We ran LAK on r2SCAN geometries on a Ga atom (bonded to 4 O; 3.61 Å from the defect) at interstitial H (charge -1; as H on metal; nearest metals In at 1.7 Å, Ga at 2.7 Å, Zn at 3.0 Å, Zn at 3.3 Å and Ga at 3.5 Å) in low-density a-InGaZnO4 (ρ = 5.24 g/cm³) (remark: such values missed their lab check; a learned potential made the glass; usually not the lowest form at this charge) and found that its ⁷¹Ga quadrupole coupling C_Q (eQV_zz/h) is -9.9 MHz.